DFT results

Q: What does DFT (r2SCAN) give for Ta substituting for Cu at the Σ5 (210)[001] symmetric tilt grain boundary in fcc Cu (one Ta atom per 0.14 nm² of boundary, pulled along its normal at 0 K with the lateral lattice held, 30-site bicrystal 3.6 Å across at its narrowest with boundaries 12 Å apart, strain counted from the clean bicrystal's length, tension positive)?
A: The normal stress (at 18% strain) is 19.9 GPa, the normal stress (at 21% strain) is 21.0 GPa, the normal stress (at 24% strain) is 21.5 GPa, the normal stress (at 27% strain) is 21.9 GPa and the normal stress (at 28.5% strain) is 22.0 GPa.

Q: What does DFT (r2SCAN) give for a perfect crystal of hcp Ru (0 K tensile loading normal to (202̄1), laterally clamped and unsheared, slip excluded by the minimal cell, tension-positive convention)?
A: The normal stress (at 18% strain) is 49.1 GPa, the normal stress (at 19.5% strain) is 49.3 GPa, the normal stress (at 20.25% strain) is 49.2 GPa, the normal stress (at 21% strain) is 49.0 GPa, the normal stress (at 24% strain) is 47.3 GPa and the normal stress (at 27% strain) is 44.6 GPa.